DFT results

Sr2SnSe3 [P-3m1, no. 164]
functional: PET-OMat-S (machine-learned potential)
lowest ω_opt(Γ) (< 0 if imaginary): 39.80 cm⁻¹

wurtzite MgTe, +3% shear strain between [11-20] and [0001]
functional: WC
calculated minimum vertical band gap: 2.168 eV
measured: unstrained MgTe (β, wurtzite, P63mc): band gap 3.49 eV (direct)

BaAuGaSn2 [I4mm, no. 107]
functional: optB86b-vdW
E_f: -0.61 eV/atom

TbAgTe2 [P-421m, no. 113], at 1 GPa
functional: DFT-PBEsol
remark: doubtful: the run may have ended in a false, metastable or unconverged electronic or spin state
calculated energy gap: 0.00 eV